Calculated properties

PBE run on Li2Au5 (C2/m), (100) surface, 9.4 Å film finished: specific surface energy = 0.6 J m⁻²